Calculated properties

MgFe2 (No. 194)
functional: SCAN+rVV10
density of states within about 0.4 eV of the Fermi energy: 0.798 states/eV per atom
spin polarization ratio near the Fermi energy: -52.06 %
max. atomic spin moment ms: 2.667 Bohr magnetons

Zr2TaSiC4 (P3m1), P substituting for Si, 1 in 4
functional: r2SCAN
density of states within about 0.4 eV of the Fermi energy: 0.339 states/eV per atom

Zr2O (No. 58)
functional: HSEsol
density of states within about 0.2 eV of the Fermi energy: 0.286 states/eV per atom

MoSeTe (No. 58), 2D form, 2-layer slab
functional: r2SCAN
ionization energy: 5.1 eV

W2Mo (No. 139), (001) face, d_slab = 9.4 Å
functional: r2SCAN
specific surface energy: 4.4 J/m²

BaCaPb (No. 62), indium substituting for lead, 1 in every 8 substituted
functional: PBEsol
theoretical energy separation between the highest filled and lowest empty states: 0.000 eV

Fe3As (No. 221), (111) face, d_slab = 4.1 Å
functional: PBEsol
specific surface energy: 1.4 J/m²

LiYS2 (No. 141), neutral yttrium on the lithium site, 32-atom supercell
functional: r2SCAN
average outward displacement of the defect's nearest neighbors: -0.005 Å
maximum host-atom displacement: 0.179 Å

TaMo8 (I4/mmm), Pb substituting for Mo (next to 6 Mo and 2 Ta), 1 in 24
functional: v2-sregTM
density of states within about 0.4 eV of the Fermi energy: 0.607 states/eV per atom

ordered Sc0.25In0.5Al0.25N (No. 156), neutral scandium on the indium site (site 1 of 2), 32-atom supercell
functional: r2SCANh
theoretical largest energy gap near the Fermi level: 2.200 eV
theoretical energy separation between the highest filled and lowest empty states: 2.200 eV

TiRu3P2 (Pmc21)
functional: vdW-DF3-opt1
density of states within about 0.4 eV of the Fermi energy: 0.466 states/eV per atom

MgRuAs (No. 62), neutral vacancy on the ruthenium sublattice, 24-atom supercell
functional: r2SCAN
average outward displacement of the defect's nearest neighbors: -0.034 Å
maximum host-atom displacement: 0.169 Å

Pd2Au3In2 (No. 12), (001) face, d_slab = 13.2 Å
functional: r2SCAN
specific surface energy: 0.9 J/m²

YRu4As2P10 (No. 1)
functional: r2SCAN
formation energy per atom: -0.7 eV atom⁻¹

Pb5Sn2S7 (No. 2), (010) face, d_slab = 13.0 Å
functional: PET-OMat-S (machine-learned potential)
specific surface energy: 0.2 J/m²

ordered GaP0.5As0.25Sb0.25 (No. 8)
functional: PET-OMat-S (machine-learned potential)
V/N: 24 Å³ per atom